Computed values

With r²SCAN+rVV10, we obtain for an F atom (bonded to Al of the surface; the lower in binding energy of 2 such; one of 2 alike) of reacted hexafluorobutadiene (split into 3 × F (on Al) and C4F3 (on Al and N)) on clean AlN(101̄0) slab (coverage 1.08 per nm²) (remark: other products may be lower) a bond length between adsorbate F and surface Al of 1.66 angstrom and a height above the topmost non-hydrogen atom of the adsorbate-free surface of 1.7 angstrom.